Calculated properties

* InGa7As8 (F-43m, cubic), vacant gallium site (Va_Ga), site 24g at 0.0 0.25 0.25: r²SCAN with HSE06 band edges zero-phonon energy for hole capture at a centre of charge 0 0.60 eV, relaxation energy E_rel (hole capture, initial charge 0) 0.31 eV, mean phonon energy Eph for capture of a hole by the 0 charge state 13 meV, lower bound on the HR factor for hole capture at charge 0 24.4, classical hole capture barrier from the configuration coordinate diagram (initial charge 0) 0.07 eV